Simulation summary

* orthorhombic PdZnO2 [Pmna, no. 53]: SevenNet-0 (machine-learned potential) (remark: without LO-TO splitting) top optical phonon 547 cm⁻¹